First-principles data

- 4H-SiC (P6_3mc), Ti incorporated on the Si sublattice next to Be incorporated on the Si sublattice, 4H polytype, charge -1, spin 1/2, on the hexagonal site of Si and the quasi-cubic site of Si, about C1 symmetry, nucleus: Si with 4 C at 1.86 to 1.90 Å, 1.86 Å from the atom with the most spin, the 3rd highest in isotropic coupling's size of 3 such: DD-PBE0 on HSE06 geometries (remark: the isotropic part lacks core polarization) isotropic ²⁹Si hyperfine coupling a 21.5 MHz, axial ²⁹Si hyperfine coupling b (A∥ = a + 2b) 0.52 MHz
- diamond cubic Si (Fd-3m), Ga on a lattice site next to Au on a lattice site, charge +1, spin 1/2, about Cs symmetry, nucleus: Si with 4 Si at 2.33 to 2.36 Å, 6.14 Å from the atom with the most spin, mean of 2 alike: HSE06 (remark: the isotropic part lacks core polarization) isotropic ²⁹Si hyperfine coupling a -8.22 MHz, axial ²⁹Si hyperfine coupling b (A∥ = a + 2b) -4.10 MHz